Q: What does GGA-PBEsol give for Si(111) surface (12.6 Å film, hydrogen-capped)?
A: The slab thickness between the outermost non-H nuclei is 10.15 Å and the minimum interatomic distance excluding H atoms is 2.348 Å.

Task: estimate the GGA-PBE result for Ge substituting for Bi in a sheet of SnBiSbSe4 (1 in 4) (remark: doubtful: it includes the strain energy of another functional's geometry).
Answer: ΔE_sub 0.85 eV

Q: What does MACE-MPA-0 (machine-learned potential) give for tetragonal ordered Hf0.5Zr0.5O2 [I41/a]?
A: The ΔHf is -3.59 eV/atom.

Task: estimate the HSE06@PBE result for a C substitutional on N (site 2 of 8) in monoclinic GeSi2N4 [Pm] (1 in 16).
Answer: computed widest gap in the density of states around EF 1.814 eV, computed gap between the highest occupied and lowest unoccupied levels 1.727 eV, total spin moment per cell 1 Bohr magnetons and highest spin moment of any atom 0.231 Bohr magnetons

Task: estimate the LDA result for the (001) surface of CuAl4 [Immm] (14.0 Å film).
Answer: near-Fermi-level density of states (DOS, window half-width ≈ 0.2 eV) 0.429 states/eV per atom

Q: What does SevenNet-0 (machine-learned potential) give for BaSrHfTiO6 [I-4]?
A: The highest Γ-point phonon frequency of the simulation cell is 784.0 cm^-1.

Task: estimate the vdW-DF2 result for rhombohedral Li2ZrMoO6(11-20) surface [R-3] (7.6 Å film) (remark: doubtful: it includes the strain energy of another functional's geometry).
Answer: surface energy per unit area 1.12 J m-2

Task: estimate the GGA-PBE result for the (11-20) surface of InAlN2 [P3m1] (5.0 Å film).
Answer: computed minimum direct band gap 0.723 eV
As measured, Al0.5In0.5N (alloy, wurtzite, P63mc) has an optical gap of 2.56 eV (film, sputtered on sapphire, degenerate n-type 10^20-10^21 cm-3, Burstein-Moss shifted).

Task: estimate the LDA result for rhombohedral ordered Hg0.5Zn0.5Te(11-20) surface [R3m] (4.4 Å film).
Answer: computed minimum direct band gap 1.707 eV

Task: estimate the GGA-PBEsol result for CdHgZn2Se2S2 [Pm].
Answer: hole effective mass (harmonic mean over directions) 0.136 m0, shear modulus (VRH average) 21.29 GPa, Young's modulus (Voigt–Reuss–Hill average) 57.26 GPa, highest Γ-point phonon frequency of the simulation cell 296.8 cm^-1 and energy relative to the composition-weighted average of CdHgZn2S4 and CdHgZn2Se4 in their Pm forms 7.345 meV atom⁻¹

Q: What does GGA-PBEsol give for Heusler Ru2FeSn(110) surface (8.7 Å film)?
A: The net magnetic moment μ is 0.90 Bohr magnetons per atom.

Task: estimate the GGA-PBEsol result for cubic NiSi2(111) surface [Fm-3m] (15.6 Å film).
Answer: mean nearest-neighbour (NN) spacing 2.316 Å, slab thickness between the outermost nuclei 13.79 Å and shortest interatomic distance 2.293 Å

Q: What does GGA-PBE give for orthorhombic TiNbSi2(100) surface [Immm] (3.6 Å film)?
A: The workfunction is 3.61 eV.

Q: What does PBE+D3(BJ) give for Sr2H3NO6 [P-62m]?
A: The ΔHf is -1.66 eV/atom.

Q: What does mBJ give for neutral F in an interstitial position in rock salt CaTe [Fm-3m] (32-atom cell) (remark: doubtful)?
A: The computed gap between the highest occupied and lowest unoccupied levels is 0.000 eV.

Task: estimate the GGA-PBE result for cubic Ni2CuZn(110) surface [Fm-3m] (4.0 Å film).
Answer: surface energy per unit area 1.55 J m-2

Task: estimate the r²SCAN result for tetragonal CrNbO4(100) surface [I-4m2] (3.9 Å film).
Answer: net magnetic moment μ 0.50 Bohr magnetons per atom

Task: estimate the rev-vdW-DF2 result for a neutral Ti vacancy in hexagonal TiMoSe2Te2 [P-6m2] (24-atom cell, from the pure elements).
Answer: ΔEf 2.12 eV

Task: estimate the PET-OMat-S+D3(BJ) (machine-learned potential) result for a sheet of AlCl3 [C2/m] (3 layers).
Answer: energy of cleavage 0.20 J m-2

Q: What does HSE06@PBE give for a two-dimensional crystal of trigonal ordered In0.5Ga0.5Se [P-3m1] (2 layers)?
A: The computed energy band gap is 1.73 eV.

Task: estimate the PET-OMAD-S (machine-learned potential) result for trigonal PdPtTe2(11-20) surface [P-3m1] (8.4 Å film).
Answer: surface energy per unit area 0.58 J m-2

Q: What does LDA give for In2TeSe [P4/mmm]?
A: The near-Fermi-level density of states (DOS, window half-width ≈ 0.4 eV) is 0.387 states/eV per atom, the shear modulus (VRH average) is 25.48 GPa, the Young's modulus (Voigt–Reuss–Hill average) is 66.56 GPa, the ν (Hill average) is 0.306, the polycrystalline P-wave velocity is 3.646 km/s and the S-wave velocity of the polycrystalline material is 1.928 km/s.

Task: estimate the GGA-PBEsol result for trigonal Rb4GaVF12 [P-3m1].
Answer: unit-cell parameter a 5.913 Å and c-axis length 10.19 Å

Task: estimate the PBE+D3 result for rhombohedral CuAlTe2 [R-3m].
Answer: near-Fermi-level density of states (DOS, window half-width ≈ 0.4 eV) 0.401 states/eV per atom

Task: estimate the MACE-MPA-0+D3(BJ) (machine-learned potential) result for trigonal ordered In0.75Ga0.25Te0.25Se0.75 [P3m1].
Answer: elastic tensor component C44 8.95 GPa

Q: What does PET-OMat-S (machine-learned potential) give for trigonal LiAuSn2 [P-3m1]?
A: The elastic tensor component C11 is 48.82 GPa, the elastic tensor component C12 is 41.39 GPa, the elastic tensor component C13 is 10.70 GPa, the elastic tensor component C33 is 40.77 GPa and the elastic tensor component C44 is 12.11 GPa.

Task: estimate the PW91 result for cubic YSn3(111) surface (8.1 Å film) (remark: doubtful: it includes the strain energy of another functional's geometry).
Answer: surface energy per unit area 0.38 J m-2

Task: estimate the GGA-PBEsol result for orthorhombic ordered In0.6Ga0.4P0.4As0.6 [Imm2].
Answer: ΔHf -0.23 eV/atom

Task: estimate the GGA-PBEsol result for an Ag substitutional on Cd (3-fold site) in rhombohedral KCd4P3 [R-3m] (under -3% of biaxial strain in the (0001) plane, 6.25% Ag).
Answer: unit-cell parameter a 4.199 Å, c-axis length 35.96 Å, mean distance between the dopant and its 3 nearest neighbours 2.412 Å and relative variation of the volume per atom 0.104 %

Q: What does PET-OMat-S (machine-learned potential) give for Sr substituting for La in LaHg2 [P6/mmm] (under -3% of biaxial strain in the (0001) plane, 1 in 12)?
A: The ΔE_sub is 0.04 eV.

Task: estimate the r²SCAN result for wurtzite CdSe(10-10) surface (11.4 Å film).
Answer: conduction band minimum below the vacuum level 4.46 eV
Measurements on CdSe (hexagonal, P63mc) find an electron affinity of 4.95 eV.

Task: estimate the GGA-PBEsol result for the (001) surface of AgReO4 [I41/a] (11.3 Å film).
Answer: ionization potential 7.06 eV